compound; space group; method; static dielectric constant
Li2HPO4 (dilithium hydrogen phosphate); Pmn21; r2SCAN meta-GGA; 5.0